Simulation summary

Crystal; Space group; System; Functional; Remark; net magnetic moment of the simulation cell (spin only) [Bohr magnetons]; Highest spin magnetic moment among all atomic sites [Bohr magnetons]
CaHfV2O8; I-4m2; neutral O vacancy (site 1 of 2), 36-atom cell; DFT (PBEsol); doubtful: the cell isn't fully relaxed; 0.074; 0.131
tetragonal In3GaSb4; P-4m2; Ge(Ga) center, 1 out of 4; DFT-LDA; doubtful; 0.145; 0.022